crystal; system; functional; remark; result
c-BN(001) with a MoIr overlayer; -; r2SCAN with HSE06 band edges; this method failed its lab check; "φBn 3.78 eV; φBp 2.01 eV"
crystalline Zr3NbN4 gate on a-HfO2, with 7 O/nm² at the interface; -; r2SCAN meta-GGA; a learned potential made the glass; vacuum work function of the separated metal slab 4.951 eV
bismuth replacing silicon at the interface between NiSi(212) and Si(001); 1.69×10¹⁴/cm²; r2SCAN meta-GGA; "the contact is strongly strained; the reference site may not be converged; a lone dopant may differ; an idealized interface; this method failed its lab check"; "segregation energy from bulk Si -1.04 eV; segregation energy from bulk NiSi -1.83 eV; dopant energy difference (NiSi interior minus Si interior) 0.80 eV"
substitutional Sc on the Ni site at the NiSi(001)/Si(001) interface; 1.12×10¹⁴/cm²; HSE06 hybrid DFT; "another sort of site lies lower; a nearly equal site gives another shift; the contact is strongly strained; an idealized interface; the same calculation in r2SCAN failed its lab check"; segregation energy from bulk NiSi -2.65 eV
CuAu(101) on WO3(010) (monoclinic tungsten trioxide structure); -; r2SCAN+rVV10; this method failed a lab check: a work of adhesion's change between two substrates; "work of separation W_sep 0.65 J m-2; work of adhesion (capped at twice the metal surface energy) 0.65 J m-2; contact angle θ 123 degrees"
Si0.53125Ge0.34375Sn0.125–Ge heterointerface, coherently strained to (001)-oriented Si0.3125Ge0.6875; -; HSE06 + spin-orbit coupling; -; "CBM of Ge relative to Si0.53125Ge0.34375Sn0.125 0.188 eV; VBM of Si0.53125Ge0.34375Sn0.125 relative to Ge -0.242 eV; calculated Eg(Si0.53125Ge0.34375Sn0.125) 0.753 eV; calculated Eg(Ge) 0.699 eV"
La(001)/Hf-terminated SrHfO3(010) interface; -; r2SCAN+rVV10; -; interfacial distance 2.03 Å
In gate on a-HfSiO4; -; r2SCAN with HSE06 band edges; "a learned potential made the glass; doubtful"; φBp 4.541 eV